Simulation summary

NaPaCl5 [C2/c] by r²SCAN+rVV10 -> effective mass mn* for electrons 5° away from the c axis 48 m_e
trigonal Y₄Bi₂S₉ [P-3c1] by r²SCAN+rVV10 -> me* (∥ ab) 1.7 m_e, electron effective mass along c 1.8 m_e
C13H13BrO3 [Cc] by r²SCAN+rVV10 -> electron effective mass me* at 5° to [101] 2.9 m_e, electron effective mass along the b axis 3.5 m_e, effective electron mass at 20° to the a direction 15 m_e
Sr3LuIrO6 [R-3c] by r2SCAN meta-GGA -> me* (∥ ab) 0.88 m_e, electron effective mass along c 0.60 m_e
orthorhombic Rb₂Bi(IO₃)₅ [Aem2] by r2SCAN meta-GGA -> electron effective mass along a 1.2 m_e, electron effective mass along c 2.1 m_e, electron effective mass along the b axis 5.0 m_e
hexagonal Y₃MnInS₇ [P6₃] by r2SCAN meta-GGA -> me* (∥ ab) 4.5 m_e, electron effective mass along c 1.1 m_e
tetragonal Cs₂NbSeBr₅ [I4mm] by r²SCAN+rVV10 -> me* (∥ ab) 1.2 m_e, electron effective mass along c 16 m_e
BaSrMgP2 [Cmc21] by r²SCAN+rVV10 -> electron effective mass along a 0.20 m_e, electron effective mass along c 0.74 m_e, electron effective mass along the b axis 0.91 m_e
beta-Zn2V2O7 [C2/m] by r2SCAN meta-GGA -> electron effective mass in a direction tilted 27 degrees from the perpendicular to the ab plane 1.4 m_e, effective electron mass at 27° to the a direction 1.9 m_e, electron effective mass along the b axis 4.3 m_e
trigonal Cs₃K(SeO₃)₂ [P-3m1] by r2SCAN meta-GGA -> me* (∥ ab) 2.8 m_e, electron effective mass along c 2.3 m_e
trigonal PbYSbI₂ [P3m1] by r²SCAN+rVV10 -> me* (∥ ab) 0.50 m_e
orthorhombic C₃H₄N₂S [Pbca] by r²SCAN+rVV10 -> electron effective mass along c 1.8 m_e, electron effective mass along a 3.9 m_e, electron effective mass along the b axis 4.3 m_e
Pb2TiGeO6 [P4mm] by r2SCAN meta-GGA -> me* (∥ ab) 1.5 m_e, electron effective mass along c 1.4 m_e
monoclinic C₁₆H₁₂Cl₂OS [P2₁] by r²SCAN+rVV10 -> electron effective mass along the b axis 6.5 m_e, electron effective mass me* at 9° to [101] 40 m_e
monoclinic K₂PbIn₂O₆ [C2/m] by r2SCAN meta-GGA -> electron effective mass in a direction tilted 3 degrees from the perpendicular to the ab plane 0.59 m_e, electron mass transverse to that direction 0.35 m_e
triclinic C₃₀H₂₄CoN₄O₁₄ [P-1] by r²SCAN+rVV10 -> electron effective mass in a direction tilted 15 degrees from the perpendicular to the ab plane 0.97 m_e, effective electron mass along a direction 19° from [010] 3.7 m_e, effective electron mass at 15° to the a direction 9.9 m_e
orthorhombic Ba₂YGaS₅ [Cmc2₁] by r²SCAN+rVV10 -> electron effective mass along a 0.19 m_e, electron effective mass along c 0.55 m_e, electron effective mass along the b axis 1.3 m_e
monoclinic Ba₅InSe₆ [C2/m] by r²SCAN+rVV10 -> effective mass mn* for electrons 14° away from the c axis 6.0 m_e, CB effective mass me* at 14° from the a* direction 8.1 m_e, electron effective mass along the b axis 13 m_e
orthorhombic LiHgOCl [Pmma] by r²SCAN+rVV10 -> electron effective mass along a 0.46 m_e, electron effective mass along c 0.55 m_e, electron effective mass along the b axis 0.97 m_e
triclinic KAg₂BiF₈ [P-1] by r2SCAN meta-GGA -> me* at 9° from the (010) plane normal 6.6 m_e, effective electron mass at 9° to the a direction 38 m_e
monoclinic C₂H₂F₃KO₄S [P2₁/c] by r²SCAN+rVV10 -> electron effective mass me* at 22° to [101] 0.72 m_e, electron effective mass along the b axis 0.84 m_e, electron effective mass me* at 7° to [10−1] 0.99 m_e
tetragonal Cs₂TcI₂Br₄ [I4/mmm] by r²SCAN+rVV10 -> me* (∥ ab) 4.5 m_e, electron effective mass along c 13 m_e
triclinic C₂H₆PONSCl₂ [P-1] by r²SCAN+rVV10 -> effective electron mass along a direction 8° from [010] 1.2 m_e, CB effective mass me* at 24° from the a* direction 1.6 m_e, electron effective mass me* at 17° to [101] 7.9 m_e
rhombohedral NaBiIn₄S₈ [R3m] by r²SCAN+rVV10 -> me* (∥ ab) 0.19 m_e, electron effective mass along c 0.15 m_e